r2SCAN on HSE06 geometries gives a Ta-on-Al substitution in AlN (charge 0, spin 1, about C3v symmetry, nucleus: N with 4 Al at 1.92 to 1.97 Å and 1 Ta at 2.65 Å, 2.65 Å from the atom with the most spin) (remark: in a test radical the isotropic part was over 25% off the all-electron value) a ¹⁴N isotropic hyperfine coupling constant of 0.60 MHz and an axial part b of the ¹⁴N hyperfine interaction (A∥ = a_iso + 2b) of -0.38 MHz.